DFT results

compound; symmetry; system; theory; remark; result
ScGa; Cmcm; (100) surface, 7.9 Å film; DFT (r2SCAN); -; "mean NN distance 2.622 angstrom; vertical distance between the film's topmost and bottommost nuclei 5.685 angstrom; shortest interatomic contact 2.499 angstrom"
La4As3Se; P2/c; neutral Se vacancy, 32-atom cell, from the pure elements; SOGGA; doubtful: it includes the strain energy of another functional's geometry; E_f 4.75 eV
Al4AsPSb2; P2/m; -; hybrid DFT (HSE06); -; density of states within about 0.4 eV of the Fermi energy 0.302 states/eV per atom
zirconium niobium vanadium nitride (ZrNb4VN6); No. 146; Nb(Zr)^{0} center, 48-atom cell; r²SCAN+SOC; -; density of states within about 0.4 eV of the Fermi energy 0.302 states/eV per atom
BaRhIrSn2 intermetallic; No. 119; (100)-oriented surface, 4.4 Å film; DFT (PBEsol); -; density of states within about 0.2 eV of the Fermi energy 0.812 states/eV per atom
Sc3Ir2Cu intermetallic; No. 123; -; hybrid DFT (HSE06); -; calculated E_gap 0.00 eV
Ba2ZnAl intermetallic; No. 160; In(Al) center, 1 in 7; DFT (r2SCAN); -; density of states within about 0.4 eV of the Fermi energy 0.975 states/eV per atom
zirconium sulfide (ZrS2); No. 11; (100)-oriented surface, 4.8 Å film; EV93; -; CBM depth below vacuum 4.44 eV
tantalum silver sulfide (TaAgS2); No. 194; -; HISS+SOC; -; calculated E_gap 0.00 eV
W2PtPd3 intermetallic; -; thin (110)-oriented layer, about 9 Å thick (on the ordered crystal's own axes), with Ag for the outermost Pd; DFT (PBEsol); -; density of states within about 0.2 eV of the Fermi energy 0.600 states/eV per atom
KGeH3; No. 11; -; DFT (r2SCAN); -; calculated E_gap 2.65 eV
Ta3Pd intermetallic; No. 65; (100)-oriented surface, 5.2 Å film; hybrid DFT (HSE06); -; density of states within about 0.2 eV of the Fermi energy 0.743 states/eV per atom
indium telluride (In3Te); No. 62; (001)-oriented surface, 6.5 Å film; hybrid DFT (HSE06); -; calculated E_gap 0.00 eV
TiMo3S4Se4; No. 156; P(S) center (site 1 of 4), 1 in 16; MVS; -; density of states within about 0.4 eV of the Fermi energy 0.176 states/eV per atom
Nb10Si6C; No. 162; -; DFT (r2SCAN); -; density of states within about 0.4 eV of the Fermi energy 0.448 states/eV per atom
CaCu2Al; R3m; (11-20) surface, 10.4 Å film; hybrid DFT (HSE06); -; density of states within about 0.2 eV of the Fermi energy 0.418 states/eV per atom
La3Ag5Zn6; C2/m; neutral Zn vacancy (6-fold site), 28-atom cell; DFT (PBEsol); -; density of states within about 0.4 eV of the Fermi energy 0.611 states/eV per atom
lanthanum nickel boride (LaNi4B); No. 162; P(B) center, 1 in 6; DFT (r2SCAN); -; density of states within about 0.4 eV of the Fermi energy 0.566 states/eV per atom
potassium sodium indium antimonide (K2NaInSb2); No. 64; V(Sb)^{0} center (9-fold site), 24-atom cell; DFT (r2SCAN); -; "total magnetic moment per cell 1 μB; largest single-site spin moment (m_max) 0.101 μB"
A15 Nb3Rh; -; Pb(Rh) center, 1 in 8; OFR2; -; density of states within about 0.4 eV of the Fermi energy 0.943 states/eV per atom
KPO2F2; No. 62; V(P)^{0} center, 24-atom cell; r²SCAN+D3(BJ); doubtful; calculated maximum gap around the Fermi energy 3.212 eV
potassium gold cobalt oxide (K2AuCoO4); No. 38; (010)-oriented surface, 6.6 Å film; r²SCAN+rVV10; -; net magnetic moment μ 0.25 μB per atom
Ta2Sn2S7Se; No. 156; S(Sn)^{0} center (site 2 of 2), 48-atom cell; HSEsol; -; density of states within about 0.4 eV of the Fermi energy 0.243 states/eV per atom
GaAlAsSb; No. 8; (010)-oriented surface, 13.3 Å film; DFT (LDA); -; WF 4.69 eV